{"formula": "clean Rh(111) surface", "case": "surface Rh atom (bonded to 9 Rh, and to Zn of the adsorbate; level with the adsorbate-free surface's top heavy atom; one of 3 alike) beside the adsorbed product of the step ZnEt* → Zn* + Et* (earlier: ZnEt2 dissociates at its bond to Et), areal coverage of 1.01 per square nanometer", "xc": "PBEsol ΔSCF on r2SCAN+rVV10 geometries", "remark": "its lab check passed, but had no case like this; the product may have lower forms", "Rh 3d5/2 binding energy (referenced to the Fermi level, calibrated to one measured line) [eV]": 306.76, "rhodium 3d5/2 core-electron binding energy shift (ΔCEBE) from the same level in the substrate [eV]": -0.46}